Computed values

We ran ωB97X-D3(BJ) on the gas-phase ligand exchange Al(N(CH3)2)3 + Al(CH3)3 → Al(N(CH3)2)2(CH3) + Al(N(CH3)2)(CH3)2 and found that its newly formed Al–C bond distance in product 1 is 1.95 Å, its Mayer bond order of the new Al-C bond in the first product is 1.10, its net atomic charge of Al in the first product by Hirshfeld partitioning is 0.57 e, its interatomic distance R(Al-N) of the newly created bond in the second product is 1.78 Å, its Mayer bond order of the second product's new aluminum–nitrogen bond is 1.14 and its Hirshfeld charge at the Al center of the second product is 0.57 e.